Simulation summary

With r2SCAN+rVV10, we obtain for an Y_Sc center (next to 3 Ga, 1 Ni, 4 Ru and 6 Sc) in Sc4Ru2NiGa in R-3m (1 of 16 replaced) a substitutional energy of 0.71 eV.

With PET-OMat-S (machine-learned potential), we obtain for an I_Te center (site 1 of 2) in MgCu2SiSTe3 in Cm (1 of 12 replaced) a substitutional energy of 0.68 eV.

Calculations on a Bi_Mn center in kutnohorite CaMnC2O6 (1 of 4 replaced) with HSE06 (remark: doubtful: it includes the strain energy of another functional's geometry) yield a substitutional energy of 5.01 eV.

Calculations on a Pb_Si center (next to 4 Si) in ordered Si0.5Sn0.5 in I-4 (1 of 15 replaced) with GGA-PBEsol yield a substitutional energy of 0.87 eV.

With SG4, we obtain for an Ag_Pt center in L1₁-ordered PtCu (1 of 16 replaced) a substitutional energy of 0.72 eV.

Calculations on a Lu_Sn center in Cu2ZnSnS4 in I-4 (1 of 4 replaced) with SCAN (remark: doubtful: it includes the strain energy of another functional's geometry) yield a substitutional energy of -3.23 eV.

With HSE06, we obtain for an As_Se center in AuGaSe2 in P42/m (1 of 16 replaced) a substitutional energy of 1.87 eV.

Calculations on a Zr_Ti center in TiWRu3Co3 in P-4m2 (1 of 4 replaced) with GGA-PBEsol yield a substitutional energy of 0.39 eV.

Calculations on Cl substituting for N in wurtzite AlN in P63mc (1 in 36) with r²SCAN yield a substitutional energy of 8.57 eV.

With r2SCAN+D3(BJ), we obtain for a Sb_Nb center in NbTe5 in Cmcm (1 of 6 replaced) a substitutional energy of 2.17 eV.

With r²SCAN, we obtain for a Sb_Sn center in SnGe3Se3Te in R3m (1 of 4 replaced) a substitutional energy of 1.25 eV.

With r2SCAN-L, we obtain for a La_Zr center in Rb2Ag2ZrS2Se2 in C2 (1 of 4 replaced) (remark: doubtful: it includes the strain energy of another functional's geometry) a substitutional energy of 1.44 eV.

Calculations on an Au_Al center in CaF2-type PtAl2 (1 of 16 replaced) with GGA-PBEsol (remark: doubtful) yield a substitutional energy of 1.39 eV.

With PET-OMAD-S (machine-learned potential), we obtain for a Mo_Pd center in B2 PdAl (1 of 16 replaced) a substitutional energy of 1.68 eV.

With PET-OMAD-S (machine-learned potential), we obtain for a Ge_In center (site 1 of 2) in In2GaAlAs4 in P3m1 (1 of 8 replaced) a substitutional energy of 0.51 eV.

With SevenNet-0 (machine-learned potential), we obtain for an Ag_Mg center in MgLaSn in P63/mmc (1 of 12 replaced) a substitutional energy of -0.30 eV.